Calculated properties

LiTiFePt (F-43m), (110) surface, 6.2 Å film by PET-OMat-S (machine-learned potential) -> surface energy 1.6 J/m2
Sc2Ag2C (R-3m) by PET-OMAD-S (machine-learned potential) -> bulk modulus 83 GPa
GaAl3P2As2 (P3m1), (11-20) surface, 3.9 Å film by HISS -> theoretical smallest direct gap 3.201 eV
HfPt2 (I4/mmm) by r2SCAN+SOC (remark: doubtful: it includes the strain energy of another functional's geometry) -> formation energy -1.1 eV/atom
SnSi6C4Ge3 (Cm) by GGA-PBEsol -> density of states within about 0.4 eV of the Fermi level 0.173 states/eV per atom
CsPdF6 (R-3m), Cu substituting for Pd, 1 in 8 by GGA-PBEsol -> substitution energy 1.2 eV
ZnInNO (Pca21) by HSE -> theoretical band gap 1.3 eV
DyBiV2O8 (I-4m2) by r2SCAN+SOC -> largest spin moment on one atom 4.807 μB, largest orbital moment on one atom, in size 0.455 μB
MnCoTe2 (P-4m2), two-dimensional crystal, 3 layers by HSE (remark: doubtful) -> work function 5.1 eV
ZnGa2O4 (I41/amd), molybdenum on the zinc site, 1 in 4 by r²SCAN -> lattice constant a 6.031 Å, lattice constant c 8.249 Å, mean distance from the doped site to its 4 nearest neighbours 2.080 Å, change in volume per atom 3.172 %
Y2Pt4Al3Ge (P-4m2) by r2SCAN+SOC -> density of states within about 0.4 eV of the Fermi level 0.412 states/eV per atom
V8N (P42/mnm), (100) surface, 8.6 Å film by HSE (remark: doubtful: it includes the strain energy of another functional's geometry) -> surface energy 3.0 J/m2
TiMo3Se4Te4 (P3m1), neutral vacancy on the molybdenum sublattice (site 2 of 3), 36-atom cell, from the pure elements by DFT-LDA (remark: doubtful: it includes the strain energy of another functional's geometry) -> formation energy 3.8 eV
NbMoO4 (I-4m2) by r²SCAN -> lattice constant a 3.979 Å, lattice constant c 8.541 Å
Sc2HfIr3 (P4/mmm) by PET-MAD-S 1.6 (machine-learned potential) -> volume 17 Å³/atom
MgSc2O (R3m), (11-20) surface, 6.4 Å film by DFT-LDA -> density of states within about 0.2 eV of the Fermi level 0.909 states/eV per atom